Simulation summary

[r²SCAN] MgScTa2N4 (P-3m1), (10-10) surface: surface energy = 2.1 J m⁻²
[r2SCAN+rVV10] Bi7 K3 Na3 Te14 (#148), (01-12) facet: surface energy = 0.4 J m⁻²